DFT results

| Compound | Symmetry | Method | Remark | Result | experiment |
|---|---|---|---|---|---|
| Ag₂ZnSiSTe₃ | Cm, monoclinic | DFT-r2SCAN | - | calculated density 5.489 g/cm^3; mean NN distance 2.431 Å; a 8.204 Å; b 8.416 Å; lattice parameter c 7.514 Å; conventional unit cell angle β 122.4 degrees | - |
| Ca₂HgPb | Fm-3m, cubic | DFT-r2SCAN | - | calculated density 7.130 g/cm^3; mean NN distance 3.329 Å; a 7.689 Å; mean Pb-site bond distance (CN = 8) 3.329 Å | - |
| BaBiS3 | Imma | DFT-r2SCAN | - | calculated density 5.203 g/cm^3; mean NN distance 2.767 Å; a 7.282 Å; b 10.38 Å; lattice parameter c 7.470 Å; mean S-site bond distance (CN = 2) 2.677 Å | - |
| La₂MnFeO₆ | R-3, rhombohedral | DFT-r2SCAN | - | calculated density 6.850 g/cm^3; mean NN distance 2.034 Å; a 5.570 Å; lattice parameter c 13.12 Å; mean Mn-site bond distance (CN = 6) 1.916 Å | - |
| SrPbBr₄ | P4/mmm, tetragonal | DFT-r2SCAN | - | calculated density 5.067 g/cm^3; mean NN distance 3.195 Å; a 5.222 Å; lattice parameter c 7.384 Å; average distance from Br to its 4 nearest neighbors 3.198 Å | - |
| AgInAu2 | Pmm2 | DFT-r2SCAN | - | calculated density 13.51 g/cm^3; mean NN distance 2.819 Å; a 3.483 Å; b 3.826 Å; lattice parameter c 5.688 Å; mean distance between the Au site and its first-shell neighbors 3.067 Å | - |
| AgZnSbO4 | I-4 | DFT-HSE06 | - | calculated density 4.973 g/cm^3; mean NN distance 1.962 Å; a 5.339 Å; lattice parameter c 8.410 Å; mean Sb-site bond distance (CN = 4) 1.873 Å | - |
| AuSn | I4/mmm | DFT-r2SCAN | doubtful | calculated density 11.37 g/cm^3 | AuSn (NiAs type, P63/mmc): density 11.6 g/cm³ |